Calculated properties

* (110) Li2NiIn surface [F-43m], slab thickness = 6.5 Å: DFT-PBEsol surface formation energy 1.03 J/m²
* Rb3AuSn4 [Pmmn], (100) surface, 7.1 Å film: DFT-HSE06 surface formation energy 0.20 J/m²
* (11-20) RbTlZn2Sb2 surface [P-3m1], slab thickness = 9.0 Å: DFT-PBEsol surface formation energy 0.44 J/m²
* (010) CsH2N surface [P21/m], slab thickness = 10.4 Å: SCAN (remark: doubtful: it includes the strain energy of another functional's geometry) surface formation energy 0.18 J/m²
* (11-20) Al2WO6 surface [P-31m], slab thickness = 9.5 Å: PET-OMAD-S (machine-learned potential) surface formation energy 1.41 J/m²
* (110) MgZnSe2 surface [Pna21], slab thickness = 10.7 Å: optB88-vdW (remark: doubtful: it includes the strain energy of another functional's geometry) surface formation energy 0.72 J/m²
* (101) Zr4CoGa surface [P4/mcc], slab thickness = 6.2 Å: DFT-r2SCAN surface formation energy 1.76 J/m²
* ZrTi5 [P-62m], (10-10) surface, 13.3 Å film: DFT-PBEsol surface formation energy 2.16 J/m²